cubic yttrium oxide (110) covered by tetragonal copper aluminum disulfide (110)
functional: r2SCAN+rVV10 with HSE06 band edges
valence band offset ΔE$_v$ (positive if lower in Y$_2$O$_3$): 2.89 eV
conduction band offset ΔE$_c$ (positive if lower in Y$_2$O$_3$): 0.344 eV

hexagonal zinc oxide (11$\bar{2}$0) covered by orthorhombic K$_2$PtS$_2$(011)
functional: r2SCAN+rVV10 with HSE06 band edges
valence band offset ΔE$_v$ (positive if lower in ZnO): 1.64 eV
conduction band offset ΔE$_c$ (positive if lower in ZnO): 1.52 eV